Simulation summary

We ran r²SCAN on a near-interface O vacancy with 2 Y replacing 2 adjacent Hf, for monoclinic HfO₂(001) on amorphous SiO₂ (0.7 Å from interface 1 in m-HfO₂) (remark: one site in one model; shallow levels aren't counted) and found that its stable charge state with the Fermi level at the VBM of monoclinic HfO₂ is 0.00 e and its stable charge state for a Fermi level at the conduction band bottom of monoclinic HfO₂ is -1 e.